{"compound": "trigonal Si4CGe3 (11-20) surface", "space_group": "P3m1, no. 156", "system": "d_slab = 3.7 Å", "method": "rev-vdW-DF2", "electron affinity [eV]": 4.5}
{"compound": "12H-CdI2", "space_group": "P-3m1", "system": "sheet, 2 layers", "method": "HSEsol", "electron affinity [eV]": 3.7}
{"compound": "BaCu6SeTe6", "space_group": "P2", "system": "I substituting for Te (site 2 of 4), 1 in 12", "method": "SevenNet-0+D3(BJ) (machine-learned potential)", "substitution energy [eV]": -0.7}
{"compound": "monoclinic BaAgCrTe3", "space_group": "P21/m, no. 11", "system": "point defect Rb_{Ba}, substitution level 1/4", "method": "r2SCAN+rVV10", "remark": "doubtful: the moment doesn't fit the electron count, so bands are partly filled on this k-mesh", "net spin moment of the cell [μB]": 11.62, "largest spin moment on one atom [μB]": 3.377}
{"compound": "Sc5MoN6", "space_group": "C2/m", "method": "PBEsol+DMFT", "largest lasting moment of a d shell in the paramagnet [μB]": 0.913, "largest instantaneous moment of a d shell [μB]": 1.899}
{"compound": "rhombohedral TlInBr3", "space_group": "R3, no. 146", "system": "point defect Pb_{In} (site 2 of 2), substitution level 1/6", "method": "MACE-MPA-0 (machine-learned potential)", "substitution energy [eV]": -0.1}
{"compound": "tetragonal Cu4TiTe4", "space_group": "I-42m, no. 121", "method": "PBEsol", "onset of strong absorption (10 per μm) [eV]": 1.358, "reflectance at 589 nm [%]": 45.98, "refractive index at 589 nm": 3.483, "extinction coefficient at 589 nm": 2.386, "refractive index at 193 nm": 1.816, "extinction coefficient at 193 nm": 1.761}
{"compound": "monoclinic HfZr5N5", "space_group": "C2/m, no. 12", "method": "PBEsol", "bulk modulus [GPa]": 238}
{"compound": "tetragonal MnN", "space_group": "I4/mmm, no. 139", "system": "point defect Au_{Mn}, substitution level 1/16", "method": "r2SCAN", "substitution energy [eV]": 5.7}
{"compound": "hexagonal LaRh2 (10-10) surface", "space_group": "P63/mmc, no. 194", "system": "d_slab = 13.9 Å", "method": "rev-vdW-DF2", "work function [eV]": 3.0}
{"compound": "BiSbSe2Te", "space_group": "R3m", "system": "Ti substituting for Sb, 25% Ti", "method": "rev-vdW-DF2", "remark": "doubtful: the moment doesn't fit the electron count, so bands are partly filled on this k-mesh", "net spin moment of the cell [μB]": 0.871, "largest spin moment on one atom [μB]": 0.509}
{"compound": "trigonal Y3AgAl3Ge2", "space_group": "P31m, no. 157", "system": "neutral point defect V_{Y}, periodic cell with 27 atoms", "method": "r2SCAN", "density of states within about 0.4 eV of the Fermi level [states/eV per atom]": 0.396}
{"compound": "monoclinic Hf3ZrSe5Te3", "space_group": "Cm, no. 8", "system": "point defect P_{Se} (site 5 of 5), 10% P doping", "method": "rVV10", "lattice constant a [Å]": 26.52, "lattice constant b [Å]": 3.850, "lattice constant c [Å]": 6.718, "mean distance from the doped site to its 3 nearest neighbours [Å]": 2.546, "change in volume per atom [%]": -1.627}
{"compound": "trigonal Ge3SeTe2", "space_group": "P3m1, no. 156", "method": "LDA", "remark": "doubtful: it includes the strain energy of another functional's geometry", "energy of formation [eV/atom]": -0.1}
{"compound": "TiNb", "space_group": "P4/mmm", "system": "(110) surface, 14.5 Å film", "method": "HSE12", "calculated band gap [eV]": 0.0}
{"compound": "CoIn2", "system": "(101)-oriented film, ca. 8 Å thick, outermost cobalt exchanged for iridium", "method": "PBEsol", "net moment [μB/atom]": 0.1}
{"compound": "Ca2HfPt4Ga3", "space_group": "P-4m2", "system": "neutral Hf-on-Pt antisite (site 1 of 3), 30-atom cell", "method": "PBEsol", "density of states within about 0.4 eV of the Fermi level [states/eV per atom]": 0.549}
{"compound": "monoclinic SrHfP2O8", "space_group": "C2/m, no. 12", "system": "point defect As_{P}, substitution level 1/6", "method": "PBEsol", "calculated widest gap near the Fermi level [eV]": 4.562, "calculated gap between filled and empty levels [eV]": 4.562}
{"compound": "trigonal BaCu2Se2 (11-20) surface", "space_group": "P-3m1, no. 164", "system": "d_slab = 4.2 Å", "method": "PBEsol", "surface energy [J/m2]": 0.3}
{"compound": "tetragonal TiNb3MoNi", "space_group": "I4/mmm, no. 139", "method": "PBEsol", "remark": "doubtful: the cell and its end members may not have kept one structure", "energy of mixing from Ti4MoNi and Nb4MoNi in the P4/mmm structure [meV/atom]": -45.09}
{"compound": "cubic TiFe4In", "space_group": "F-43m, no. 216", "system": "neutral point defect Fe_{Ti}, periodic cell with 24 atoms", "method": "r2SCAN", "remark": "doubtful", "density of states within about 0.4 eV of the Fermi level [states/eV per atom]": 0.761, "spin polarisation near the Fermi level [%]": -39.96, "net spin moment of the cell [μB]": 36, "largest spin moment on one atom [μB]": 3.021}
{"compound": "orthorhombic ScPd (001) surface", "space_group": "Cmcm, no. 63", "system": "d_slab = 8.9 Å", "method": "HSE06", "remark": "doubtful: it includes the strain energy of another functional's geometry", "surface energy [J/m2]": 1.5}
{"compound": "RaCuB2O5", "space_group": "C2", "method": "PBEsol+SOC", "largest spin moment on one atom [μB]": 0.581, "largest orbital moment on one atom, in size [μB]": 0.036}
{"compound": "monoclinic TaTe4", "space_group": "C2/c, no. 15", "system": "point defect Lu_{Ta}, substitution level 1/6", "method": "r2SCAN+rVV10", "calculated gap between filled and empty levels [eV]": 0.000}
{"compound": "orthorhombic TiBi2 (100) surface", "space_group": "Fddd, no. 70", "system": "d_slab = 7.2 Å", "method": "r2SCAN+SOC", "work function [eV]": 4.2}
{"compound": "Mg2Cd2S3Te", "space_group": "P3m1", "system": "(11-20) surface, 4.2 Å film", "method": "PBEsol", "calculated band gap [eV]": 2.7}
{"compound": "trigonal V2PdAgS4 (11-20) surface", "space_group": "P-3m1, no. 164", "system": "d_slab = 6.2 Å", "method": "HSE06", "work function [eV]": 4.8}
{"compound": "monoclinic Ag2HgSiSe3Te", "space_group": "Cm, no. 8", "method": "PBEsol", "volume [Å³/atom]": 26}
{"compound": "ZrPo", "space_group": "P63/mmc", "system": "(10-10) surface, 16.3 Å film", "method": "PBEsol", "density of states within about 0.2 eV of the Fermi level [states/eV per atom]": 0.730}
{"compound": "hexagonal Fe", "space_group": "P6/mmm, no. 191", "method": "HSE06", "net moment [μB/atom]": 3.0, "experiment": "Fe (bcc ferrite (α)): saturation moment per atom 2.22 μB"}
{"compound": "tetragonal SiO2", "space_group": "I-42d, no. 122", "system": "point defect Fe_{Si}, 12.5% Fe doping", "method": "optPBE-vdW", "net spin moment of the cell [μB]": 4, "largest spin moment on one atom [μB]": 3.086}
{"compound": "orthorhombic Ca4AuGa3", "space_group": "Pmm2, no. 25", "system": "neutral point defect V_{Ca} (next to 2 Au and 5 Ga), 32-atom supercell, referenced to the pure elements", "method": "r2SCAN", "defect formation energy [eV]": 2.3}